Simulation summary

Within r2SCAN+rVV10, C2/c GdNbO4(010) on Pnma GeSe(001) is found to have a W_sep of 0.386 J/m^2, a shortest interfacial contact distance of 2.67 angstrom and an interface dipole (ID) of 0.249 eV. CaI2(0001) (P-3m1) on a SrCaSi(100) (Pnma) substrate was studied in r2SCAN+rVV10, where its W_sep equals 0.223 J/m^2, its shortest interfacial contact distance equals 3.37 angstrom and its interface dipole (ID) equals 0.594 eV. Rh(111) (Fm-3m) on a CdS(10-10) (P63mc) substrate was studied in r2SCAN+rVV10 (remark: this method failed a lab check: work of separation), where its W_sep equals 1.74 J/m^2. Within r2SCAN+rVV10, Mo3Si(100) (Pm-3n) on a Mg(0001) (P63/mmc) substrate, fit 2 is found to have a W_sep of 2.30 J/m^2, a shortest interfacial contact distance of 2.64 angstrom and a work function of the film minus that of the substrate of 0.868 eV. AuZn(110) (Pm-3m) on a Ba2ZnN2(001) (I4/mmm) substrate was studied in r2SCAN+rVV10 (remark: this method failed a lab check: work of separation), where its W_sep equals 0.932 J/m^2. BiTaO4(010) (Pnna) on a ZnO(11-20) (P63mc) substrate was studied in r2SCAN+rVV10, where its W_sep equals 1.08 J/m^2, its shortest interfacial contact distance equals 2.04 angstrom and its interface dipole (ID) equals -1.80 eV. Within r2SCAN+rVV10, Pnma Sb2S3(100) on F-43m AlP(110) is found to have a W_sep of 0.464 J/m^2, a shortest interfacial contact distance of 2.38 angstrom and an interface dipole (ID) of -0.724 eV. Within r2SCAN+rVV10, V3B4(001) (Immm) on a CaF2(110) (Fm-3m) substrate (remark: this method failed a lab check: work of separation) is found to have a W_sep of 1.06 J/m^2. AlP(110) (F-43m) on a MgTe(11-20) (P63mc) substrate was studied in r2SCAN+rVV10, where its W_sep equals 0.468 J/m^2, its shortest interfacial contact distance equals 2.52 angstrom and its interface dipole (ID) equals 0.129 eV. Ni2Si(001) (Pnma) on an InGaSb2(112) (P-4m2) [zincblende (110)] substrate was studied in r2SCAN+rVV10 (remark: this method failed a lab check: work of separation), where its W_sep equals 1.97 J/m^2. Within r2SCAN+rVV10, CaSe(100) (Fm-3m) on a SiSe2(010) (Ibam) substrate is found to have a W_sep of 0.356 J/m^2, a shortest interfacial contact distance of 3.13 angstrom and an interface dipole (ID) of 0.305 eV. Within r2SCAN+rVV10, Ta(111) (Im-3m) on a CdS(10-10) (P63mc) substrate (remark: this method failed a lab check: work of separation) is found to have a W_sep of 2.76 J/m^2. Within r2SCAN+rVV10, Cr(110)/LiCl(001) (rock salt type) (remark: this method failed a lab check: a work of adhesion's change between two substrates) is found to have a W_sep of 0.520 J/m^2, a work of adhesion Wad (at most 2γ_metal) of 0.516 J/m^2 and a wetting angle of 147 °. P4/nmm LaCuOSe(102) on P4/nmm PrOCl(001) was studied in r2SCAN+rVV10, where its W_sep equals 0.678 J/m^2, its shortest interfacial contact distance equals 2.85 angstrom and its interface dipole (ID) equals -0.686 eV. Im-3m Ta(110) on Fm-3m Al(110) was studied in r2SCAN+rVV10, where its W_sep equals 3.84 J/m^2, its shortest interfacial contact distance equals 2.70 angstrom and its work function of the film minus that of the substrate equals 0.806 eV. Within r2SCAN+rVV10, P63/mmc Ru(0001) on P63/m Nb3Se4(10-10) is found to have a W_sep of 2.10 J/m^2, a shortest interfacial contact distance of 2.52 angstrom and a work function of the film minus that of the substrate of 1.47 eV.